orthorhombic Tb4CuS3 [Cmmm, no. 65] / r2SCAN / formation energy per atom: -1.77 eV/atom
Mn(NO3)2 [Pa-3] / r2SCAN+U / formation energy per atom: -0.80 eV/atom [measured: Mn(NO3)2 (phase not stated): formation enthalpy -576.3 kJ/mol (298 K)]
Fe$_{3}$MnBi$_{4}$O$_{12}$ [P1] / r2SCAN / magnetic moment: 0.05 μB/atom
Ag3VO4 [C2/c] / HSE06, of the electrons alone, at long wavelengths / birefringence magnitude: 0.110 / index of refraction (n): 2.100
AlSrGeH [P3m1] / r2SCAN+rVV10 / ρ$_{calc}$: 4.07 g/cc / decomposition energy (negative if stable): -63 meV atom⁻¹ / cohesive energy (E$_{coh}$): 3.65 eV/atom
SnBa$_{2}$S$_{4}$ [P2$_{1}$/c] / HSE06 / calculated smallest direct gap: 3.03 eV
Al$_{2}$Mg$_{2}$S$_{5}$ [P$\bar{3}$m1] / GW (G0W0 from r2SCAN) / calculated energy band gap: 3.87 eV
Ta$_{2}$Sc$_{2}$C$_{3}$ [R$\bar{3}$m] / r2SCAN / ρ$_{calc}$: 8.56 g/cc / cohesive energy (E$_{coh}$): 7.23 eV/atom / total DOS at the Fermi energy: 0.458 per eV per atom